Q: What does r²SCAN give for C on Hf's site near the interface of amorphous HfO2 on amorphous SiO2 (0.1 Å into the amorphous SiO2 from interface 2, at a site bonded to 7 O) (remark: one site in one model; includes a wider rearrangement of the stack; involves a charge at which the stack's own anions bond to each other; not converged with the cell's size; its depth differs with its charge; the same calculation in HSE06 missed its lab check)?
A: The E_t − E_v (+2/0), a-HfO2 is 0.22 eV.

Q: What does HSE06 give for H-decorated O vacancy near the interface of amorphous HfO2 on amorphous Al2O3 (in the amorphous Al2O3, 0.1 Å away from interface 1) (remark: one site in one model; the glass itself may hold the carrier; the passivant doesn't stay bonded at the defect; the defect moves or rebonds away from this site; its depth differs with its charge; this method missed its lab check)?
A: The E_t − E_v (+4/+3), a-HfO2 is 0.05 eV.

Q: What does HSE06 give for near-interfacial arsenic vacancy in the HfO2/GaAs(110) system (7.1 Å from interface 1 toward the GaAs bulk, top (110) GaAs/HfO2 boundary, bonds to 4 Ga) (remark: one site in one model; a metastable level; this method missed its lab check)?
A: The E_t − E_v (+1/0), a-HfO2 is 4.14 eV, the energy from the +1/0 transition level up to the amorphous HfO2 CBM is 1.41 eV, the ε(0/-1) − E_VBM, GaAs is 0.54 eV, the CTL (0/-1) depth below the GaAs CBM is 0.71 eV, the E_t − E_v (0/-1), a-HfO2 is 3.94 eV and the energy from the 0/-1 transition level up to the amorphous HfO2 CBM is 1.62 eV.

Q: What does HSE06 give for interstitial O near the a-HfO2/a-In2O3 interface (interface 2, depth 5.0 Å into a-In2O3, CN(In) = 2 and CN(O) = 1 for charge +2, CN(In) = 3 for charge -2) (remark: one site in one model; one charge is only metastable; the glass itself may hold the carrier; includes a wider rearrangement of the stack; the defect moves or rebonds away from this site; not converged with the cell's size; this method missed its lab check)?
A: The E_t − E_v (0/-2), a-HfO2 is 2.16 eV and the energy from the 0/-2 transition level up to the amorphous HfO2 CBM is 3.40 eV.